Simulation summary

SiF<sub>3</sub>-Si(GeH<sub>3</sub>)<sub>3</sub> as a SiGe cluster model, Si-Si bond oxidized by CH3CO3H(aq), explicit solvation by 3 extra waters, 1 molar etchant, oxidation in more than one elementary step / r²SCAN-D4/SMD//B3LYP-D4 (remark: this method missed its lab check; the change with temperature is unreliable) / log10 k (Eyring, per bond, k in s⁻¹, 80 °C, 1 M etchant) 6.3
water-induced Si–F bond scission in the Si(SiH<sub>3</sub>)<sub>3</sub>–F cluster model of post-halogen-etch Si in aqueous media, pure water, 2 explicit water molecules added, via the associative pathway / PBE0-D3(BJ)/SMD//B3LYP-D4 (remark: this method missed its lab check; the change with temperature is unreliable) / log10 of the reaction rate per bond in 1/s from the Eyring equation for pure water at 80 °C 0.1 / log10 of the reaction rate per bond in 1/s from the Eyring equation for pure water at 160 °C 0.7
Cd–Te bond cleavage in Cd(OH)(H<sub>2</sub>O)<sub>2</sub>-TeH (a cluster model of CdTe) by H<sub>3</sub>PO<sub>4</sub> in aqueous solution, plus 3 explicit H2O, etchant conc. 1 M, route beginning with attachment of the incoming group to the metal / r²SCAN-D4/SMD//B3LYP-D4 (remark: this method missed its lab check; the change with temperature is unreliable; the metal has fewer neighbors than in many solids, so may react far more easily than its film; the metal may hold too few waters; ωB97M-V's barriers on metals are below measured ones) / log10 k (Eyring, per bond, k in s⁻¹, 80 °C, 1 M etchant) 4.3 / log10 k (Eyring, per bond, k in s⁻¹, 160 °C, 1 M etchant) 6.3
Ge–O bond cleavage in Ge(OH)<sub>3</sub>-OSiH<sub>3</sub> (a cluster model of SiGe oxide) by HF in aqueous solution, no added explicit waters, c(etchant) = 1 mol dm⁻³, via an associative pathway / LC-ωPBE-D3(BJ)/SMD//B3LYP-D4 (remark: this method missed its lab check; the change with temperature is unreliable) / log10 k (Eyring, per bond, k in s⁻¹, 80 °C, 1 M etchant) 1.1
aqueous cleavage of the Si-O bond of Si(OH)3-OAl(OH)3⁻ (a cluster model of a silicate of Al) by HF with H3O⁺, microsolvated by 3 additional H2O, c(preassociated etchant) = 1 mol/L, associative path / r²SCAN-D4/SMD//B3LYP-D4 (remark: this method missed its lab check; the change with temperature is unreliable; the metal has fewer neighbors than in many solids, so may react far more easily than its film; the metal may hold too few waters; forms with a further bridge, which can be much lower, were left out) / log10 of the Eyring rate constant per bond (s⁻¹) at 80 °C and 1 M preassociated etchant 6.1
the aqueous cleavage of the Si-Si bond of SiH(SiH3)2-SiH3 (a cluster model of silicon) by OH⁻, 4 further explicit waters, etchant at 1 mol/L, associative path / r²SCAN-D4/SMD//B3LYP-D4 (remark: this method missed its lab check; the change with temperature is unreliable) / log10 k (Eyring, per bond, k in s⁻¹, 80 °C, 1 M etchant) 1.8
the aqueous cleavage of the Hf-O bond of Hf(OH)3-OHf(OH)3 (a cluster model of HfO2) by oxalic acid, 3 further explicit waters, etchant at 1 mol/L, a path on which the metal first binds the new group / LC-ωPBE-D3(BJ)/SMD//B3LYP-D4 (remark: this method missed its lab check; the change with temperature is unreliable; the metal has fewer neighbors than in many solids, so may react far more easily than its film; the metal may hold too few waters; ωB97M-V's barriers on metals are below measured ones; forms with a further bridge, which can be much lower, were left out) / log10 k (Eyring, per bond, k in s⁻¹, 80 °C, 1 M etchant) 4.7
Si-Si bond breaking in Si(OH)<sub>2</sub>-Si by H2O with NH<sub>3</sub> assistance, edge site, ten-atom Si cage with H termination, (100)-face cluster model, aqueous, 3 additional explicit H₂O, etchant at 1 mol L⁻¹, associative reaction path / r²SCAN-D4/SMD//B3LYP-D4 (remark: this method missed its lab check; the change with temperature is unreliable) / log10 k (Eyring, per bond, k in s⁻¹, 80 °C, 1 M etchant) 5.6
the aqueous cleavage of the Ge-H bond of Ge(GeH3)3-H (a cluster model of germanium) by OH⁻ with N(CH3)4⁺, 3 further explicit waters, etchant at 1 mol/L, its parts already together, direct path with no adduct / PBE0-D3(BJ)/SMD//B3LYP-D4 (remark: this method missed its lab check; the change with temperature is unreliable; ωB97M-V's barriers for Ge and SiGe are far above those from measured etch rates) / log10 of the Eyring rate constant per bond (s⁻¹) at 80 °C and 1 M preassociated etchant -5.1
the aqueous cleavage of the Hf-O bond of Hf(OH)3-OAl(OH)2(H2O) (a cluster model of doped or mixed HfO2) by HF with H3O⁺, 3 further explicit waters, etchant at 1 mol/L, its parts already together, a path on which the metal first binds the new group / LC-ωPBE-D3(BJ)/SMD//B3LYP-D4 (remark: this method missed its lab check; the change with temperature is unreliable; the metal has fewer neighbors than in many solids, so may react far more easily than its film; the metal may hold too few waters; ωB97M-V's barriers on metals are below measured ones; forms with a further bridge, which can be much lower, were left out) / log10 of the Eyring rate constant per bond (s⁻¹) at 80 °C and 1 M preassociated etchant 5.0
aqueous-phase H<sub>3</sub>PO<sub>4</sub> attack cleaving the Ti–N linkage of the Ti(OH)<sub>3</sub>-NH<sub>2</sub> cluster representing an oxidized titanium nitride surface, plus 3 explicit H2O, etchant conc. 1 M, route beginning with attachment of the incoming group to the metal / LC-ωPBE-D3(BJ)/SMD//B3LYP-D4 (remark: this method missed its lab check; the change with temperature is unreliable; the metal has fewer neighbors than in many solids, so may react far more easily than its film; the metal may hold too few waters; ωB97M-V's barriers on metals are below measured ones) / log10 k (Eyring, per bond, k in s⁻¹, 80 °C, 1 M etchant) 6.0 / log10 k (Eyring, per bond, k in s⁻¹, 160 °C, 1 M etchant) 7.4
H3O⁺-mediated Al–P bond hydrolysis in AlCl2(H2O)–PH2 (AlP cluster model) in aqueous solution, 1 M etchant, +3 explicit H2O, hydrolytic cleavage / ωB97M-V/C-PCM//B3LYP-D4 (remark: this method missed its lab check; the change with temperature is unreliable; the metal has fewer neighbors than in many solids, so may react far more easily than its film; the metal may hold too few waters; ωB97M-V's barriers on metals are below measured ones) / log10 k (Eyring, per bond, k in s⁻¹, 80 °C, 1 M etchant) 5.2 / log10 k (Eyring, per bond, k in s⁻¹, 160 °C, 1 M etchant) 4.6
H<sub>3</sub>O⁺-mediated Si–O bond hydrolysis in Si(OH)<sub>2</sub>F–OSi(OH)<sub>3</sub> (SiO<sub>2</sub> cluster model) in aqueous solution, microsolvated with 1 extra H2O, 1 mol·L⁻¹ etchant, associative (via adduct) / DLPNO-CCSD(T)/CBS//B3LYP-D4 plus ωB97M-V/SMD solvation (remark: this method missed its lab check; the change with temperature is unreliable; with so few waters the barrier may be far off) / log10 k (Eyring, per bond, k in s⁻¹, 80 °C, 1 M etchant) -2.8 / log10 k (Eyring, per bond, k in s⁻¹, 160 °C, 1 M etchant) -1.6
F⁻-induced Si–C bond scission in Si(OH)<sub>3</sub>–CH<sub>3</sub> (low-k SiCOH cluster model) in aqueous solution, 4 additional explicit H₂O, etchant at 1 mol L⁻¹, associative reaction path / DLPNO-CCSD(T)/CBS//B3LYP-D4 plus ωB97M-V/SMD solvation (remark: this method missed its lab check; the change with temperature is unreliable) / log10 k (Eyring, per bond, k in s⁻¹, 80 °C, 1 M etchant) -12.7
Si–N bond cleavage by F⁻ in the silicon nitride cluster model SiF<sub>3</sub>-NHSi(NH<sub>2</sub>)<sub>3</sub> in aqueous solution, 3 additional explicit H₂O, etchant at 1 mol L⁻¹, associative reaction path / LC-ωPBE-D3(BJ)/SMD//B3LYP-D4 (remark: this method missed its lab check; the change with temperature is unreliable; ωB97M-V's Si-N barriers are far below those from measured etch rates) / log10 k (Eyring, per bond, k in s⁻¹, 80 °C, 1 M etchant) 4.2
the aqueous cleavage of the Si-Ge bond of SiH(OH)2-GeH3 (a cluster model of SiGe) by HF with H3O⁺, 3 further explicit waters, etchant at 1 mol/L, its parts already together, associative path / LC-ωPBE-D3(BJ)/SMD//B3LYP-D4 (remark: this method missed its lab check; the change with temperature is unreliable; ωB97M-V's barriers for Ge and SiGe are far above those from measured etch rates) / log10 of the Eyring rate constant per bond (s⁻¹) at 80 °C and 1 M preassociated etchant -3.0
Si-Si scission of SiF<sub>3</sub>-SiH<sub>2</sub>PH<sub>2</sub> by OH⁻, aqueous phase, P:Si cluster model, 3 additional explicit H₂O, etchant at 1 mol L⁻¹, associative reaction path / PBE0-D3(BJ)/SMD//B3LYP-D4 (remark: this method missed its lab check; the change with temperature is unreliable) / log10 k (Eyring, per bond, k in s⁻¹, 80 °C, 1 M etchant) 2.9
the aqueous cleavage of the Si-C bond of Si(OH)2F-CH3 (a cluster model of a low-k organosilicate) by water (helped by ethylenediamine), 3 further explicit waters, etchant at 1 mol/L, associative path / PBE0-D3(BJ)/SMD//B3LYP-D4 (remark: this method missed its lab check; the change with temperature is unreliable) / log10 k (Eyring, per bond, k in s⁻¹, 80 °C, 1 M etchant) -7.7
Si-Si back-bond oxidation of edge SiH<sub>2</sub>-Si on an H-saturated Si10 cluster mimicking a (100) silicon face, by peroxyacetic acid and HF in water, 3 extra explicit H2O, preassociated etchant at 1 mol/L, multistep oxidation / PBE0-D3(BJ)/SMD//B3LYP-D4 (remark: this method missed its lab check; the change with temperature is unreliable) / log10 of the Eyring rate constant per bond (s⁻¹) at 80 °C and 1 M preassociated etchant -5.0
Si–N bond scission by N(CH<sub>3</sub>)<sub>4</sub>⁺/OH⁻ in water for the Si(NH<sub>2</sub>)(OH)<sub>2</sub>-N(SiH<sub>3</sub>)<sub>2</sub> cluster model of silicon nitride, microsolvated by 3 additional H2O, c(preassociated etchant) = 1 mol/L, associative path / LC-ωPBE-D3(BJ)/SMD//B3LYP-D4 (remark: this method missed its lab check; the change with temperature is unreliable; ωB97M-V's Si-N barriers are far below those from measured etch rates) / log10 of the Eyring rate constant per bond (s⁻¹) at 80 °C and 1 M preassociated etchant 3.5
aqueous Ge(SiH<sub>3</sub>)<sub>3</sub>-OH + H<sub>2</sub>O<sub>2</sub> reaction (Ge–O cleaved, etchant O–O bond preserved, SiGe cluster model), 3 additional explicit water molecules, 1 M etchant, direct pathway without adduct formation / ωB97M-V/C-PCM//B3LYP-D4 (remark: this method missed its lab check; the change with temperature is unreliable) / log10 k (Eyring, per bond, k in s⁻¹, 80 °C, 1 M etchant) -4.7
H<sub>3</sub>O⁺-mediated Mo–O bond hydrolysis in MoO<sub>2</sub>(OH)–OMoO<sub>2</sub>OH (MoO<sub>3</sub> cluster model) in aqueous solution, 3 extra explicit H2O, [etchant] = 1 M, hydrolysis pathway / r²SCAN-D4/SMD//B3LYP-D4 (remark: this method missed its lab check; the change with temperature is unreliable; the metal has fewer neighbors than in many solids, so may react far more easily than its film; the metal may hold too few waters; ωB97M-V's barriers on metals are below measured ones; forms with a further bridge, which can be much lower, were left out) / log10 k (Eyring, per bond, k in s⁻¹, 80 °C, 1 M etchant) 3.0 / log10 k (Eyring, per bond, k in s⁻¹, 160 °C, 1 M etchant) 2.8
H<sub>3</sub>O⁺-assisted hydrolysis of the Hf–N bond of HfF<sub>3</sub>-NHHf(OH)<sub>3</sub> (a model cluster for the oxidized hafnium nitride surface) in water, 3 extra explicit H2O, [etchant] = 1 M, hydrolysis pathway / LC-ωPBE-D3(BJ)/SMD//B3LYP-D4 (remark: this method missed its lab check; the change with temperature is unreliable; the metal has fewer neighbors than in many solids, so may react far more easily than its film; the metal may hold too few waters; ωB97M-V's barriers on metals are below measured ones; forms with a further bridge, which can be much lower, were left out) / log10 k (Eyring, per bond, k in s⁻¹, 80 °C, 1 M etchant) 1.5 / log10 k (Eyring, per bond, k in s⁻¹, 160 °C, 1 M etchant) 3.6
Si–O bond cleavage in Si(OH)<sub>3</sub>-OSi(OH)<sub>3</sub> (a cluster model of SiO<sub>2</sub>) by H<sub>3</sub>PO<sub>4</sub> in aqueous solution, microsolvated with 1 extra H2O, 1 mol·L⁻¹ etchant, associative (via adduct) / ωB97M-V/C-PCM//B3LYP-D4 (remark: this method missed its lab check; the change with temperature is unreliable) / log10 k (Eyring, per bond, k in s⁻¹, 80 °C, 1 M etchant) 0.7 / log10 k (Eyring, per bond, k in s⁻¹, 160 °C, 1 M etchant) 0.9